DFT results

formula & symmetry & case & theory & remark & result \\
\hline
rutile SnO2 & #136 & vanadium incorporated on the Sn sublattice, net magnetization 0 μB (q = +1), 1 μB (q = 0) & DD-r2SCAN + one-dimensional multiphonon theory with HSE06 coupling & other routes probably dominate; such values missed their lab check badly, and real capture can be far faster & hole capture cross-section σ_p at 300 K via direct multiphonon emission, defect charge q = 0 before capture 1.6e-18 cm² \\
the gas-phase oxygen transfer Cu(hfac) + N2O → CuO(hfac) + N2 & - & hfac: hexafluoroacetylacetonate & ωB97X-D3(BJ) & spin-contaminated & activation entropy ΔS‡ at 298 K and 1 bar for the singlet pathway from isolated reactants -129.6 J/(mol K); ΔZPVE from the separated reactants to the singlet TS -8.2 kJ/mol \\
bare tetragonal SrTiO3(001), TiO2-ended & - & ordered monolayer of the carboxylic acid C5H10O2 (R-COOH → RCOO* + H*, R = butyl, H* on a surface anion) & optB88-vdW on rev-vdW-DF2 geometries & not checked against measurements; a small difference, which magnifies errors & differential reaction energy per molecule from 3.30 to 4.95 molecules/nm² (negative = favorable) -1.1 eV \\
alpha-Al2O3 & - & pair made of Hf incorporated on the Al sublattice and Ca incorporated on the Al sublattice (Hf_Al–Ca_Al), charge -1, spin 1/2, about C3 symmetry, nucleus: Al with 6 O at 1.85 to 1.98 Å, 5.12 Å from the atom with the most spin, mean of 3 alike & HSE06 & - & ²⁷Al nuclear quadrupole coupling constant (NQCC) 2.30 MHz; quadrupole asymmetry parameter 0.10; ∫(ρ↑ − ρ↓) dV over the atom's Voronoi cell 0.001 electrons \\
Al(CH3)3 adsorbed on Ru(10-15) precovered with 2.4 Me-amd per nm² & - & 1.69 nm² cell, Me-amd: N,N'-dimethylacetamidinate & RPBE//rev-vdW-DF2 & the same calculation in rev-vdW-DF2 missed its lab check on clean surfaces; an adsorbed state may be short-lived; it may split as it lands; the clean surface was searched harder than the layer; the clean surface's cell may differ in width & E_ads − E_ads(clean surface), positive if weaker 1.79 eV \\
4H-SiC & P63mc & As on Si's site next to interstitial H, on the quasi-cubic site of Si, net spin 1 μB at charge +1 and 0 μB at charge 0, in a metastable form at charge 0 & HSE06 & one charge is never the lowest (negative U); such values missed their lab check & energy released on relaxing charge state +1 from the equilibrium geometry of charge state 0 to its own 0.61 eV; S (q = +1, from the q = 0 geometry) 12; ħΩ (charge +1, +1/0 configuration coordinate) 47 meV; energy released on relaxing charge state 0 from the equilibrium geometry of charge state +1 to its own 0.62 eV; S (q = 0, from the q = +1 geometry) 11; ħΩ (charge 0, +1/0 configuration coordinate) 50 meV \\
AuAl2 & Fm-3m & Ta migration by the vacancy mechanism, on Al's site, paired with a vacancy of Al, rich limits set by the pure elements or spontaneous vacancies, ignoring other compounds & optB86b-vdW on r2SCAN geometries & the same calculation in r2SCAN missed its lab check; diffusion in real samples may be far faster & E_a for diffusion, equilibrium c_v, Au-rich 2.13 eV; E_a for diffusion, equilibrium c_v, Al-rich 2.79 eV \\
Br/Mo(211) with 4.1 Br atoms nm⁻² adsorbed on the originally clean surface & - & reaction Br(g) → Br(surface), 0.97 nm² surface cell & r2SCAN+rVV10 & this method missed its lab check; r2SCAN+rVV10's magnetism here may be an artefact & coverage-averaged reaction energy, 0 → this coverage -4.51 eV \\
bare Ge(100), with buckled dimers (p(2×2)) & - & reaction SiH2Cl2 → SiH2Cl* + Cl* (dissociative adsorption), 1.28 nm² cell & r2SCAN+rVV10 & - & d(Si–Ge) at the TS (bond formed) 2.79 Å; d(Cl–Ge) at the TS (bond formed) 2.55 Å; R(Si-Cl) in the transition-state geometry, bond broken 2.23 Å; lower-bound estimate of the transition structure's imaginary frequency 95 1/cm \\
polar orthorhombic (Pca21) ZrO2 with Ba on 6.25% of the cation sites and compensating vacancies on 3.12% of the O sites & - & (111) film at 0% biaxial strain, one quasi-random Zr30Ba2O62 cell, lowest unconstrained path found for polarization reversal in 32 formula units & PBEsol & not checked against measurements & polarisation switching barrier 24.5 meV per formula unit \\
reaction Rh(EtCp)(cod)* → Rh(cyclo[C(CHCH3)CHCHCHCH])(cod)* + H* on Rh(111) precovered with 7.6 O per nm² & - & 1.57 nm² cell, cod: 1,5-cyclooctadiene & RPBE//rev-vdW-DF2 & includes a transfer of charge that depends on the cell, and is probably overstated; the layer has a lower arrangement that the search missed; the layer rearranges into a higher form than its reference, and a lower one may exist; the search may have missed a lower arrangement of the layer; the reactant is unbound in this method, so this means little & energy barrier for the surface reaction from the adsorbed initial state 2.00 eV \\
rutile GeO2 & #136 & pair made of Si incorporated on the Ge sublattice and Al incorporated on the Ge sublattice (Si_Ge–Al_Ge), charge 0, spin 1/2, about Cs symmetry, nucleus: Ge with 6 O at 1.83 to 2.02 Å, 2.02 Å from the atom with the most spin & PBEsol on HSE06 geometries & - & ⁷³Ge quadrupolar coupling constant 19.5 MHz; ∫(ρ↑ − ρ↓) dV over the atom's Voronoi cell -0.005 electrons \\
diamond (C) & - & pair made of a substitutional Si impurity and a substitutional N impurity (Si_C–N_C), charge 0, spin 1/2, about Cs symmetry, nucleus: C with 4 C at 1.53 to 1.55 Å, 2.35 Å from the atom with the most spin & r2SCAN on HSE06 geometries & - & ∫(ρ↑ − ρ↓) dV over the atom's Voronoi cell 0.022 electrons \\
amorphous 3:2:1 indium-gallium-zinc oxide & - & In atom (bonded to 5 O at 2.03 to 2.37 Å), no defects, quench #3 & r2SCAN with semicore states & such values missed their lab check, which had only other elements; a learned potential made the glass & quadrupole coupling constant C_Q of ¹¹⁵In 186 MHz \\
zircon-type ZrSiO4 & - & Cr incorporated on the Si sublattice (Cr_Si) & r2SCAN & - & closest chromium–oxygen distance, charge state +2 1.63 Å; magnitude of the Cr displacement from its lattice site for defect charge +2 0.00 Å; closest chromium–oxygen distance, charge state 0 1.74 Å; magnitude of the Cr displacement from its lattice site for defect charge 0 0.00 Å; closest chromium–oxygen distance, charge state -1 1.82 Å; magnitude of the Cr displacement from its lattice site for defect charge -1 0.00 Å \\
interstitial H in amorphous In-Ga-Zn oxide (In:Ga:Zn = 1:1:2) & - & 162-atom sample no. 6 & HISS + transition-state theory with r2SCAN prefactors & a learned potential made the glass; the activation energy is too high, to judge by measurements & E_a(D) of the defect (q = +1, 100–400 °C) 1.14 eV; log10 of the diffusion prefactor in cm²/s (charge +1, 100 to 400 °C) -1.7 \\
F interstitial in amorphous InGaZnO4 (cooling rate 3 K/ps) & - & site average & HSE06 + transition-state theory with r2SCAN prefactors & a learned potential made the glass; not checked against measurements; a lower hop is often missed; one hop doesn't show how mobile it is & log10(rate/s⁻¹) of the lowest-barrier F hop to a new site, q = -1, T = 100 °C 0.0; log10(rate/s⁻¹) of the lowest-barrier F hop to a new site, q = -1, T = 250 °C 3.7; log10(rate/s⁻¹) of the lowest-barrier F hop to a new site, q = -1, T = 400 °C 5.8 \\
clean monoclinic HfO2(-111) slab & - & surface O atom (bonded to 2 Hf, and to Co of the adsorbate; 0.1 Å above the adsorbate-free surface's top heavy atom) beside reacted dicobalt hexacarbonyl tert-butylacetylene (rearranged), θ = 0.76 nm⁻² & PBEsol ΔSCF on r2SCAN+rVV10 geometries & its lab check passed, but had no case like this; other products may be lower; less sure, as electrons probably drifted into a level that the hole pulls down & O 1s binding energy (referenced to the vacuum level of the adsorbate-free surface, calibrated to one measured line) 535.10 eV; O 1s binding energy shift relative to the substrate peak -0.55 eV \\
a-SiO2 with 4.1 F/nm² & - & ligand transfer F* + Zn(CH3)2 → CH3* + ZnF(CH3), which hands CH3 to a top Si atom (originally bonded to 3 O and 1 F), 1.45 nm² surface cell & transition-state theory on rev-vdW-DF2//r2SCAN+rVV10 & r2SCAN+rVV10 missed its lab check on barriers; one patch of a glass that a learned potential made; the surface is metastable, as it has a lower form & common logarithm of the reaction frequency per free site in s⁻¹ at 150 °C, gas supplied at 1 Torr -14.2; common logarithm of the reaction frequency per free site in s⁻¹ at 250 °C, gas supplied at 1 Torr -11.2; common logarithm of the reaction frequency per free site in s⁻¹ at 350 °C, gas supplied at 1 Torr -9.2; log10 k_ads→TS (s⁻¹) at 150 °C, adsorbed state as reactant -6.5; log10 k_ads→TS (s⁻¹) at 250 °C, adsorbed state as reactant -3.0; log10 k_ads→TS (s⁻¹) at 350 °C, adsorbed state as reactant -0.7 \\
one Nb atom on free-standing monolayer 1H-WSe2 with two neighbouring Se vacancies in the upper face & - & - & RPBE on r2SCAN+rVV10 geometries & not checked against measurements; the top is a crossing of two electronic states; from below, a trap on the path costs more to leave; leaving the opening costs more; this method shows no barrier at that structure & energy barrier for penetration through the sheet from below, measured from the landing site -0.01 eV \\
surface reaction SiCH3* → CH3* + Si* over θ-CuAl2(101) (Al/Cu termination) & - & - & rev-vdW-DF2 & not checked against measurements & ΔE of reaction with adsorbates at infinite separation 0.06 eV \\
diamond cubic Si & - & pair made of a Na interstitial and a substitutional Au impurity (Na_i–Au_Si), charge +1, spin 1/2, about Cs symmetry, nucleus: Si with 4 Si at 2.35 to 2.44 Å and 1 Na at 2.79 Å, 4.55 Å from the atom with the most spin, mean of 2 alike & DD-PBE0 on HSE06 geometries & the ground state is unsure; the isotropic part lacks core polarization & Si-29 contact hyperfine constant -9.24 MHz; axial component b of the ²⁹Si hyperfine tensor (A∥ = a + 2b) -2.67 MHz \\
monoclinic ZrO2 & #14 & Ag incorporated on the Zr sublattice (Ag_Zr), charge 0, spin 1/2, about C1 symmetry, nucleus: Zr with 7 O at 2.05 to 2.29 Å, 2.12 Å from the atom with the most spin & r2SCAN on HSE06 geometries & a lower, rearranged state exists & ⁹¹Zr nuclear quadrupole coupling constant (NQCC) -17.3 MHz; ∫(ρ↑ − ρ↓) dV over the atom's Voronoi cell -0.009 electrons \\
1.3×10²¹ cm⁻³ Be-doped SiC (polytype 4H, P63mc, Si-site dopant fraction 2.78%) & - & periodically repeated neutral dopants, h site coordinated by 4 C, r2SCAN lattice constants of the pristine host, site symmetry 3m, no SOC & TASK on r2SCAN geometries & the same calculation in HSE06 missed its lab check; another form is close in energy, and other methods may prefer it & calculated dopant-induced band-gap change ΔE_g between host-derived band edges -0.166 eV \\